Relaxed structures from a DFT study of a vacancy of Te in CdTe (F-43m)

They can include metastable forms and reference structures, such as a clean host or a free molecule. Learned potentials proposed many of the starting structures, and made any amorphous part.

A periodic cell (Cd128Te127, charge +2), relaxed in HSE06:
255
Lattice="-13.1276 13.1276 13.1276 13.1276 -13.1276 13.1276 13.1276 13.1276 -13.1276" pbc="T T T"
Cd 13.107 9.825 -9.812
Cd 9.842 13.13 -9.831
Te 8.208 8.209 -8.209
Te 14.771 8.2 -8.198
Te 11.481 11.489 -8.198
Te 8.201 14.772 -8.201
Cd 6.566 6.579 -6.566
Cd 13.127 6.561 -6.558
Cd 9.842 9.845 -6.558
Cd 6.566 13.122 -6.564
Te 8.224 4.943 -4.939
Te 14.768 4.923 -4.923
Te 4.927 8.212 -4.926
Te 11.49 8.209 -4.926
Te 8.204 11.487 -4.923
Te 4.927 14.762 -4.92
Cd 6.614 3.332 -3.281
Cd 13.133 3.285 -3.282
Cd 19.676 3.285 -3.28
Cd 3.302 6.597 -3.262
Cd 9.858 6.577 -3.279
Cd 16.409 6.561 -3.288
Cd 13.129 9.848 -3.287
Cd 6.566 9.851 -3.282
Cd 9.842 13.128 -3.288
Cd 6.566 16.394 -3.28
Te 8.199 1.641 -1.641
Te 21.324 1.647 -1.636
Te 4.922 4.918 -1.641
Te 11.482 4.919 -1.645
Te 18.046 4.926 -1.637
Te 1.637 8.212 -1.636
Te 8.2 8.201 -1.645
Te 14.765 8.2 -1.648
Te 4.918 11.484 -1.645
Te 11.481 11.484 -1.648
Te 1.643 14.762 -1.636
Te 8.208 14.765 -1.637
Te 4.928 18.043 -1.636
Te 1.686 21.293 -1.602
Cd 13.133 0 0.003
Cd 19.676 0.003 0.003
Cd 9.849 3.285 0.003
Cd 16.412 3.269 -0.013
Cd -0.003 6.579 0.003
Cd 6.567 6.567 0.003
Cd 13.124 6.56 -0.015
Cd 9.842 9.843 -0.015
Cd 3.282 9.852 0.003
Cd -0.001 13.122 0.003
Cd 6.55 13.13 -0.013
Cd 3.284 16.394 0.003
Cd 0.013 -0.014 0.079
Cd 6.614 0.001 0.05
Cd 3.282 3.332 0.05
Cd -0.002 19.641 0.05
Te 14.768 -1.641 1.641
Te -1.647 1.647 1.648
Te 4.922 1.641 1.636
Te 11.482 1.637 1.637
Te 18.046 1.645 1.644
Te 8.203 4.922 1.64
Te 14.752 4.903 1.621
Te -1.645 8.209 1.644
Te 4.918 8.201 1.637
Te 11.48 8.199 1.634
Te 1.64 11.487 1.641
Te 8.184 11.471 1.621
Te -1.638 14.772 1.637
Te 4.926 14.765 1.644
Te 8.224 -1.656 1.661
Te 1.64 -1.641 1.691
Te 21.312 -1.626 1.661
Te 1.625 4.943 1.661
Te 1.656 18.03 1.661
Cd 16.41 6.513 3.231
Cd 13.141 9.86 3.203
Cd 9.794 13.129 3.231
Cd 6.566 -3.284 3.297
Cd 13.127 -3.276 3.279
Cd 19.678 -3.285 3.295
Cd 3.302 0.02 3.315
Cd 9.858 0.003 3.295
Cd 16.409 -0.006 3.279
Cd -0.003 3.285 3.297
Cd 6.566 3.285 3.285
Cd 13.124 3.267 3.278
Cd 19.694 3.278 3.278
Cd -3.279 6.56 3.278
Cd 3.284 6.577 3.295
Cd 9.841 6.56 3.278
Cd 0.005 9.845 3.279
Cd 6.548 9.843 3.278
Cd -3.267 13.13 3.278
Cd 3.275 13.128 3.279
Cd -0.003 16.396 3.295
Cd 6.559 16.413 3.278
Cd -3.286 19.688 3.285
Cd 3.284 19.688 3.297
Te 8.208 -4.927 4.926
Te 14.771 -4.916 4.918
Te 4.927 -1.644 4.93
Te 11.49 -1.643 4.927
Te 18.046 -1.638 4.927
Te 1.637 1.646 4.93
Te 8.2 1.637 4.919
Te 14.765 1.634 4.918
Te -1.645 4.926 4.926
Te 4.918 4.919 4.919
Te 11.48 4.916 4.917
Te 18.05 4.927 4.923
Te 1.638 8.209 4.927
Te 8.197 8.199 4.917
Te 14.722 8.165 4.883
Te 11.446 11.441 4.883
Te -1.635 11.489 4.918
Te 4.915 11.484 4.918
Te -4.916 14.774 4.917
Te 1.643 14.764 4.927
Te 8.208 14.769 4.923
Te 4.926 18.047 4.926
Te -1.638 18.054 4.919
Cd 13.107 -6.53 6.543
Cd 16.429 3.248 6.543
Cd -3.249 9.825 6.543
Cd 6.529 13.148 6.543
Cd 6.55 -6.551 6.561
Cd 3.279 -3.28 6.569
Cd 9.842 -3.276 6.563
Cd 16.407 -3.277 6.566
Cd 0.001 -0.002 6.569
Cd 6.566 0 6.569
Cd 13.129 -0.005 6.566
Cd -3.269 3.269 6.561
Cd 3.282 3.285 6.569
Cd 9.842 3.267 6.561
Cd -6.514 6.513 6.562
Cd 13.141 6.485 6.578
Cd 0.005 6.561 6.563
Cd 6.548 6.56 6.561
Cd 3.276 9.848 6.566
Cd 9.766 9.86 6.578
Cd -6.486 13.113 6.578
Cd 0.004 13.125 6.566
Cd -3.267 16.413 6.561
Cd 3.275 16.413 6.563
Te 8.184 -8.185 8.22
Te 14.768 -8.154 8.204
Te 4.918 -4.919 8.207
Te 11.481 -4.916 8.207
Te 1.64 -1.641 8.205
Te 8.204 -1.641 8.205
Te 14.768 -1.641 8.205
Te -1.637 1.637 8.207
Te 4.918 1.637 8.202
Te 11.481 1.634 8.202
Te -4.903 4.903 8.22
Te 1.64 4.923 8.205
Te 8.184 4.903 8.189
Te 14.768 4.872 8.205
Te -8.166 8.165 8.25
Te -1.635 8.2 8.207
Te 4.915 8.2 8.202
Te 11.446 8.165 8.159
Te -4.873 11.487 8.205
Te 1.64 11.487 8.205
Te 8.153 11.487 8.205
Te -1.635 14.773 8.202
Te 4.915 14.773 8.207
Cd 13.141 -9.767 9.831
Cd 9.842 -6.549 9.848
Cd 6.566 -3.282 9.84
Cd 13.129 -3.277 9.843
Cd 3.279 -0.002 9.841
Cd 9.842 -0.006 9.846
Cd 16.407 -0.005 9.843
Cd -0.001 3.285 9.84
Cd 6.55 3.269 9.848
Cd 9.795 6.513 9.847
Cd 16.395 6.485 9.831
Cd -3.267 6.56 9.848
Cd 3.275 6.561 9.846
Cd 0.004 9.848 9.843
Cd -6.486 9.86 9.831
Cd 3.276 13.125 9.843
Cd 9.766 13.114 9.831
Cd 13.107 3.248 9.866
Cd 6.53 9.825 9.866
Cd -3.249 13.148 9.866
Cd 12.706 9.425 10.266
Cd -9.426 13.548 10.266
Te 14.722 -11.447 11.526
Te 11.48 -8.198 11.492
Te 8.201 -4.919 11.49
Te 4.927 -1.638 11.48
Te 11.49 -1.638 11.482
Te 1.643 1.646 11.48
Te 8.208 1.645 11.483
Te -1.638 4.919 11.49
Te 4.926 4.926 11.483
Te 11.486 4.927 11.487
Te -4.916 8.199 11.492
Te 1.643 8.209 11.482
Te 8.209 8.205 11.487
Te -8.166 11.441 11.526
Te -1.635 11.484 11.491
Te 4.915 11.489 11.491
Te 11.446 11.532 11.526
Te 1.638 14.764 11.482
Cd 9.842 -9.842 13.131
Cd 6.567 -6.567 13.124
Cd 3.301 -3.302 13.094
Cd 9.858 -3.285 13.114
Cd -0.021 0.02 13.094
Cd 6.566 0.002 13.112
Cd -3.286 3.285 13.124
Cd 3.284 3.285 13.112
Cd 9.841 3.278 13.131
Cd -6.561 6.56 13.131
Cd -0.003 6.577 13.114
Cd 6.559 6.56 13.131
Cd -3.267 9.843 13.131
Cd 3.275 9.845 13.131
Cd 9.795 9.845 13.178
Cd -9.861 9.86 13.206
Te 1.64 -1.641 14.718
Te 8.224 -1.626 14.748
Te 1.656 4.943 14.748
Te 8.204 -8.204 14.769
Te 4.922 -4.923 14.773
Te -1.642 1.641 14.773
Te 4.928 1.646 14.761
Te -4.923 4.923 14.769
Te 8.205 4.923 14.768
Te -8.2 8.199 14.776
Te -1.638 8.201 14.772
Te 4.926 8.209 14.765
Te 11.486 8.205 14.764
Cd 3.267 -0.014 16.33
Cd 6.614 -3.283 16.359
Cd -0.002 3.332 16.359
Cd 6.567 3.285 16.406
Cd -3.286 6.568 16.406
Cd 3.284 6.579 16.406
Te 4.962 -1.596 18.011
Te 1.686 1.68 18.011
Te 4.928 4.93 18.045
Te 8.2 -4.923 18.05
Te -1.642 4.918 18.05
Cd 3.703 -3.703 19.27
Cd -0.422 0.421 19.27
Cd -3.333 3.333 19.69
Cd 3.267 3.361 19.705
Te 4.962 1.68 21.286
Te -1.681 1.681 21.378

A periodic cell (Cd128Te127), relaxed in r2SCAN:
255
Lattice="-13.1149 13.1149 13.1149 13.1149 -13.1149 13.1149 13.1149 13.1149 -13.1149" pbc="T T T"
Te 11.478 11.475 -8.205
Cd 19.658 6.562 -6.558
Cd 9.842 9.838 -6.562
Cd 16.38 9.831 -6.558
Cd 13.105 13.116 -6.557
Cd 9.814 16.403 -6.559
Te 8.204 4.933 -4.931
Te 14.752 4.916 -4.916
Te 4.927 8.211 -4.925
Te 11.48 8.198 -4.92
Te 18.024 8.198 -4.913
Te 8.202 11.478 -4.922
Te 8.166 18.047 -4.929
Cd 6.577 3.306 -3.285
Cd 16.398 6.546 -3.27
Cd 3.293 6.6 -3.26
Cd 9.845 6.562 -3.275
Cd 6.568 9.845 -3.276
Cd 13.123 9.831 -3.275
Cd 9.842 13.112 -3.278
Cd 6.558 16.383 -3.286
Cd 3.306 19.691 -3.249
Te 14.757 1.646 -1.631
Te 4.912 4.92 -1.642
Te 11.474 4.913 -1.636
Te 18.044 4.913 -1.626
Te 1.629 8.211 -1.626
Te 8.199 8.196 -1.637
Te 14.754 8.186 -1.633
Te 4.915 11.472 -1.639
Te 11.482 11.473 -1.635
Te 8.201 14.749 -1.638
Te 4.919 18.007 -1.634
Cd 6.571 -0.016 0.018
Cd 3.269 3.306 0.024
Cd 9.83 3.273 0
Cd 16.394 3.287 0.02
Cd 22.945 3.267 0.005
Cd 13.117 6.544 0.012
Cd 6.558 6.559 0.004
Cd 19.654 6.571 0.033
Cd 3.277 9.845 0.014
Cd 9.848 9.829 0.005
Cd 16.387 9.83 0.012
Cd 6.55 13.118 -0.004
Cd 3.269 16.383 0.005
Cd 9.835 16.389 0.005
Cd 6.548 19.657 -0.006
Cd 3.206 22.879 -0.007
Te 4.91 1.636 1.629
Te 11.473 1.633 1.634
Te 18.048 1.629 1.632
Te 24.607 1.609 1.603
Te 8.192 4.914 1.638
Te 21.309 4.913 1.641
Te 4.917 8.196 1.645
Te 11.478 8.188 1.649
Te 1.631 11.478 1.649
Te 8.185 11.464 1.632
Te 4.916 14.748 1.648
Te 1.626 18.046 1.615
Te 8.196 18.029 1.643
Te 4.911 21.304 1.633
Te 1.638 24.588 1.631
Te 8.203 -1.651 1.65
Te 1.622 4.933 1.65
Te 14.764 4.931 1.668
Te 18.011 8.207 1.679
Te 14.751 11.473 1.652
Cd 13.111 -3.27 3.267
Cd 3.269 -0.002 3.276
Cd 9.839 0.003 3.285
Cd 16.403 -0.002 3.277
Cd 22.951 -0.012 3.254
Cd -0.015 3.262 3.268
Cd 6.553 3.273 3.277
Cd 13.121 3.268 3.277
Cd 19.662 3.281 3.288
Cd 9.841 6.541 3.286
Cd 3.278 6.562 3.292
Cd 16.363 6.599 3.348
Cd -0.009 9.838 3.288
Cd 6.558 9.829 3.294
Cd 13.184 9.763 3.289
Cd 3.276 13.111 3.289
Cd 9.818 13.099 3.264
Cd -0.005 16.402 3.262
Cd 6.558 16.389 3.282
Cd 3.272 19.659 3.27
Cd 0.002 22.945 3.271
Te 8.19 -4.919 4.919
Te 14.76 -4.904 4.908
Te 18.066 -1.652 4.883
Te 4.907 -1.642 4.917
Te 11.474 -1.642 4.921
Te 1.633 1.64 4.917
Te 8.188 1.633 4.92
Te 14.761 1.63 4.92
Te 21.318 1.629 4.902
Te -1.654 4.913 4.906
Te 4.917 4.913 4.92
Te 11.469 4.891 4.915
Te 18.023 4.914 4.927
Te 1.634 8.198 4.927
Te 8.202 8.188 4.923
Te 11.443 11.401 4.889
Te -1.652 11.475 4.924
Te 4.919 11.472 4.928
Te 1.632 14.761 4.914
Te 8.206 14.75 4.925
Te -1.654 18.028 4.909
Te 4.915 18.028 4.918
Te 1.635 21.301 4.915
Te 14.791 8.257 5.026
Cd 12.782 13.413 6.227
Cd 13.095 -6.515 6.541
Cd 19.678 -6.54 6.542
Cd 16.407 -3.26 6.543
Cd 19.672 -0.001 6.547
Cd 13.084 6.574 6.529
Cd -3.293 16.377 6.547
Cd 9.821 -3.27 6.558
Cd 6.546 -0.003 6.56
Cd 13.114 0.001 6.56
Cd 3.275 3.275 6.561
Cd 9.831 3.267 6.567
Cd 16.374 3.291 6.576
Cd -0.01 6.546 6.553
Cd 6.566 6.544 6.563
Cd 19.6 6.6 6.587
Cd -3.292 9.83 6.563
Cd 3.279 9.831 6.57
Cd 9.841 9.763 6.629
Cd -0.004 13.115 6.552
Cd 6.56 13.113 6.566
Cd 3.275 16.39 6.56
Cd -0.008 19.661 6.552
Cd 15.736 10.068 7.21
Te 8.185 -8.182 8.213
Te 14.752 -8.135 8.198
Te 11.462 -4.904 8.207
Te 1.636 -1.634 8.199
Te 8.187 -1.637 8.204
Te 14.752 -1.646 8.198
Te -1.649 1.647 8.193
Te 4.922 1.646 8.204
Te 11.474 1.63 8.207
Te 18.03 1.63 8.189
Te 1.637 4.916 8.198
Te 8.22 4.93 8.21
Te 14.752 4.943 8.198
Te -1.647 8.186 8.196
Te 4.921 8.186 8.201
Te 11.576 8.253 8.237
Te 17.923 8.259 8.158
Te -4.931 11.474 8.198
Te 1.637 11.48 8.198
Te 8.205 11.473 8.198
Te -1.645 14.754 8.195
Te 4.919 14.754 8.202
Cd 13.745 10.071 9.202
Cd 13.134 -9.777 9.817
Cd 6.547 -3.277 9.844
Cd 3.283 0.001 9.84
Cd 9.831 -0.001 9.85
Cd 16.39 0.001 9.836
Cd -0.002 3.276 9.836
Cd 6.573 3.287 9.841
Cd 13.13 3.291 9.821
Cd -3.293 6.545 9.833
Cd 3.283 6.546 9.844
Cd 9.901 6.596 9.809
Cd -6.57 9.765 9.766
Cd -0.005 9.831 9.826
Cd 6.565 9.829 9.834
Cd -3.286 13.113 9.83
Cd 3.278 13.115 9.845
Cd -0.001 16.39 9.837
Cd 9.826 -6.54 9.855
Cd 13.097 -3.26 9.853
Cd 9.886 13.013 9.897
Cd 6.567 16.377 9.85
Cd -9.516 13.406 10.16
Te 11.738 11.348 11.212
Te 14.713 8.256 11.372
Te 14.71 -11.454 11.498
Te 11.47 -8.194 11.481
Te 8.18 -4.911 11.498
Te 11.438 -1.652 11.513
Te 4.911 -1.64 11.488
Te 1.64 1.64 11.48
Te 8.186 1.629 11.494
Te 14.744 1.63 11.477
Te -1.644 4.914 11.476
Te 4.927 4.913 11.49
Te 11.481 4.914 11.47
Te -4.93 8.19 11.472
Te 1.64 8.198 11.47
Te 8.232 8.205 11.457
Te -8.17 11.403 11.506
Te -1.645 11.473 11.468
Te 4.926 11.474 11.473
Te 8.233 14.723 11.459
Te -4.932 14.75 11.472
Cd 10.001 9.867 12.95
Cd 13.142 6.597 13.049
Cd 13.096 -6.54 13.124
Cd 0.005 -0.002 13.122
Cd 6.553 -0.011 13.143
Cd 13.101 -0.001 13.119
Cd 3.288 3.262 13.128
Cd 9.841 3.28 13.109
Cd -0.005 6.562 13.105
Cd 6.586 6.571 13.101
Cd -3.285 9.83 13.102
Cd 3.282 9.837 13.108
Cd 13.054 13.013 13.064
Cd -0.002 13.111 13.107
Cd 6.582 13.103 13.114
Cd 9.771 -3.26 13.179
Te 1.651 4.933 14.746
Te 4.936 8.204 14.741
Te 11.494 8.206 14.719
Te 8.291 11.444 14.659
Te 1.643 11.478 14.748
Te 11.452 -4.911 14.771
Te -1.637 1.636 14.767
Te 4.897 1.609 14.794
Te 11.456 1.629 14.765
Te 8.195 4.913 14.755
Te -1.643 8.196 14.751
Te 8.099 -1.67 14.851
Cd 6.619 9.854 16.332
Cd 9.802 -6.543 16.411
Cd 3.339 -0.105 16.448
Cd 9.807 -0.011 16.397
Cd 0.006 3.306 16.373
Cd 6.559 3.266 16.392
Cd -3.284 6.56 16.392
Cd 3.293 6.575 16.388
Cd 9.849 6.571 16.364
Cd -6.574 9.83 16.392
Cd 6.388 -3.242 16.562
Te 1.68 1.66 18.012
Te -1.639 4.92 18.037
Te 4.919 4.92 18.031
Te 8.209 8.204 18.014
Te 8.156 -4.908 18.054
Te 8.156 1.609 18.054
Te 4.65 -1.77 18.3
Cd 6.501 -0.104 19.612
Cd -3.303 3.306 19.682
Cd 3.255 3.337 19.696
Te 4.938 1.66 21.27
Te -1.663 1.661 21.355

A periodic cell (Cd128Te127), relaxed in HSE06:
255
Lattice="-13.1276 13.1276 13.1276 13.1276 -13.1276 13.1276 13.1276 13.1276 -13.1276" pbc="T T T"
Cd 13.121 9.846 -9.848
Te 14.768 8.21 -8.205
Te 11.482 11.493 -8.21
Cd 6.575 6.574 -6.564
Cd 13.138 6.56 -6.561
Cd 19.683 6.567 -6.557
Cd 9.854 9.843 -6.565
Cd 9.835 16.399 -6.569
Te 8.208 4.924 -4.923
Te 21.317 4.931 -4.903
Te 11.495 8.203 -4.92
Te 18.045 8.205 -4.912
Te 8.211 11.481 -4.923
Te 4.929 14.74 -4.916
Te 11.485 14.766 -4.924
Te 8.197 18.043 -4.926
Te 4.957 21.271 -4.888
Cd 6.567 3.287 -3.278
Cd 13.132 3.271 -3.271
Cd 19.676 3.295 -3.252
Cd 3.281 6.574 -3.27
Cd 9.858 6.558 -3.28
Cd 16.406 6.558 -3.272
Cd 6.557 9.849 -3.288
Cd 13.135 9.845 -3.277
Cd 9.846 13.126 -3.282
Cd 6.557 16.395 -3.288
Te 8.193 8.193 -1.652
Te 14.778 1.651 -1.619
Te 4.922 4.924 -1.637
Te 11.489 4.916 -1.634
Te 18.031 4.933 -1.605
Te 1.634 8.208 -1.633
Te 14.768 8.203 -1.631
Te 4.922 11.481 -1.634
Te 11.49 11.486 -1.633
Te 8.207 14.765 -1.638
Te 4.919 18.043 -1.648
Cd 6.563 -0.002 0
Cd 19.683 0.003 0.007
Cd 3.283 3.29 0.013
Cd 9.851 3.268 0.006
Cd 22.942 3.295 0.015
Cd 13.19 6.499 0.006
Cd -0.007 6.567 0.008
Cd 6.565 6.558 0.013
Cd 3.28 9.843 0.009
Cd 9.821 9.836 -0.024
Cd 6.564 13.125 0.001
Cd 3.276 16.398 -0.011
Cd 6.55 19.686 -0.002
Cd 3.273 22.972 -0.005
Cd 16.382 3.317 0.061
Cd 16.466 9.746 0.053
Cd 19.532 6.599 0.159
Te 1.637 -1.64 1.637
Te 4.923 1.638 1.642
Te 11.479 1.612 1.634
Te 18.043 1.638 1.648
Te 24.603 1.638 1.629
Te 1.637 4.926 1.648
Te 8.211 4.916 1.644
Te 11.451 8.143 1.606
Te 4.925 8.203 1.65
Te 1.636 11.493 1.637
Te 8.213 11.486 1.645
Te 4.921 14.766 1.64
Te 1.638 18.042 1.636
Te 8.2 18.051 1.641
Te 4.913 21.331 1.638
Te 21.296 4.933 1.659
Te 14.795 4.971 1.731
Te 17.795 8.08 1.896
Cd 12.784 10.164 2.939
Cd 6.554 -3.284 3.283
Cd 13.128 -3.279 3.283
Cd 3.28 -0.002 3.283
Cd 9.841 -0.01 3.29
Cd 16.393 0.012 3.298
Cd 22.957 0.007 3.279
Cd -0.008 3.272 3.277
Cd 6.574 3.271 3.287
Cd 13.096 3.293 3.251
Cd 19.63 3.317 3.309
Cd 9.851 6.499 3.345
Cd 3.284 6.56 3.293
Cd -0.003 9.846 3.276
Cd 6.568 9.844 3.29
Cd 3.28 13.125 3.283
Cd 9.816 13.163 3.287
Cd -0.006 16.4 3.275
Cd 6.55 16.417 3.28
Cd -3.274 19.694 3.275
Cd 3.271 19.688 3.279
Cd 15.773 6.752 3.918
Te 8.196 -4.92 4.929
Te 4.927 -1.635 4.928
Te 11.486 -1.649 4.931
Te 18.05 -1.649 4.915
Te 1.64 1.64 4.923
Te 8.227 1.651 4.933
Te 14.768 1.664 4.923
Te 21.31 1.651 4.913
Te -1.647 4.914 4.921
Te 4.927 4.914 4.925
Te 17.96 4.971 4.896
Te 1.64 8.21 4.923
Te 8.214 8.203 4.923
Te -1.645 11.488 4.92
Te 4.926 11.488 4.926
Te 1.64 14.768 4.923
Te 8.192 14.787 4.938
Te -1.634 18.053 4.919
Te 4.915 18.054 4.927
Te -4.916 21.335 4.917
Te 11.576 4.971 4.95
Te 11.46 11.516 4.962
Cd 13.765 6.752 5.927
Cd 13.143 0.012 6.548
Cd 9.906 3.318 6.537
Cd 19.685 6.499 6.5
Cd 13.112 -6.545 6.578
Cd 3.287 -3.281 6.566
Cd 9.842 -3.282 6.575
Cd 16.407 -3.279 6.562
Cd 0 -0.003 6.562
Cd 6.579 0.007 6.567
Cd 19.695 -0.011 6.556
Cd 3.288 3.272 6.569
Cd 16.439 3.292 6.594
Cd -0.003 6.56 6.553
Cd 6.573 6.558 6.561
Cd 9.898 9.746 6.621
Cd -3.288 9.845 6.556
Cd 3.284 9.846 6.569
Cd 0.001 13.125 6.563
Cd 6.574 13.112 6.576
Cd -6.536 13.163 6.559
Cd -3.27 16.417 6.566
Cd 3.286 16.4 6.571
Te 11.742 8.08 7.949
Te 14.741 4.971 8.115
Te 14.76 -8.19 8.215
Te 11.453 -4.933 8.237
Te 18.048 -4.925 8.203
Te 1.644 -1.64 8.208
Te 8.195 -1.65 8.222
Te 14.76 -1.649 8.205
Te 4.933 1.638 8.217
Te 11.493 1.638 8.198
Te 1.644 4.926 8.197
Te 8.24 4.933 8.186
Te -1.644 8.203 8.196
Te 4.933 8.205 8.2
Te -4.932 11.486 8.201
Te 1.645 11.493 8.209
Te 8.242 11.458 8.186
Te 14.729 11.516 8.231
Te -1.64 14.766 8.206
Te 4.934 14.765 8.215
Te 1.643 18.042 8.21
Cd 10.004 6.599 9.687
Cd 13.115 -3.282 9.849
Cd 9.852 0.003 9.838
Cd 16.401 -0.011 9.85
Cd -0.002 3.29 9.833
Cd 6.594 3.296 9.831
Cd 13.154 3.318 9.785
Cd 16.346 6.499 9.839
Cd -3.284 6.558 9.833
Cd 3.288 6.567 9.838
Cd 13.07 9.746 9.793
Cd 0 9.843 9.837
Cd 6.59 9.836 9.843
Cd -3.283 13.126 9.845
Cd 9.842 13.116 9.849
Cd 13.11 -9.827 9.853
Cd 9.787 -6.546 9.904
Cd 6.561 -3.291 9.872
Cd 3.294 -0.015 9.856
Cd -6.541 9.836 9.869
Cd 3.284 13.134 9.862
Cd -9.852 13.163 9.875
Te 8.293 8.177 11.397
Te 11.505 11.458 11.449
Te 14.753 -11.469 11.499
Te 11.466 -8.197 11.501
Te 4.903 -1.669 11.524
Te 11.469 -1.65 11.496
Te 8.205 1.637 11.486
Te 1.656 1.659 11.475
Te 14.758 1.651 11.464
Te -1.642 4.924 11.483
Te 4.942 4.931 11.472
Te 11.505 4.933 11.45
Te -4.912 8.193 11.498
Te 1.646 8.208 11.479
Te 14.768 8.203 11.476
Te -8.209 11.486 11.478
Te -1.641 11.481 11.48
Te 4.939 11.478 11.478
Te -4.926 14.765 11.484
Te 8.204 14.764 11.487
Te 8.115 -4.951 11.576
Cd 9.818 -3.291 13.13
Cd 0.005 0.035 13.099
Cd 6.567 -0.011 13.124
Cd 13.124 0.007 13.112
Cd -3.287 3.287 13.123
Cd 3.298 3.301 13.12
Cd 9.86 3.296 13.097
Cd 0 6.574 13.116
Cd 6.622 6.582 13.069
Cd 13.13 6.558 13.117
Cd -3.276 9.849 13.134
Cd 3.293 9.846 13.124
Cd 9.848 9.836 13.101
Cd 0.007 13.117 13.123
Cd 13.114 13.112 13.117
Te 1.679 -1.611 14.742
Te 8.219 4.931 14.749
Te 4.955 8.194 14.736
Te 11.475 -4.922 14.773
Te 8.166 -1.669 14.787
Te -1.64 1.647 14.77
Te 4.926 1.645 14.765
Te 11.474 1.638 14.758
Te 1.648 4.938 14.758
Te -1.64 8.203 14.77
Te 11.491 8.205 14.758
Te -4.93 11.481 14.769
Te 1.649 11.479 14.768
Te 8.213 11.478 14.752
Cd 9.835 -6.57 16.412
Cd 6.51 -3.382 16.352
Cd 9.835 -0.015 16.397
Cd 3.26 0.06 16.43
Cd -0.017 3.324 16.393
Cd 6.571 3.301 16.393
Cd -3.294 6.574 16.41
Cd 3.296 6.583 16.395
Cd 6.566 9.846 16.398
Te 4.948 -1.611 18.012
Te 8.216 1.659 18.035
Te 4.933 4.938 18.042
Te 8.194 -4.924 18.05
Te 1.64 1.701 18.05
Te -1.652 4.938 18.059
Te 1.64 8.2 18.051
Cd 0.02 0.059 19.67
Cd -3.29 3.3 19.708
Cd 3.298 3.324 19.708
Cd 3.625 -2.964 20.035
Te -1.645 1.645 21.336
Te 4.921 1.647 21.331
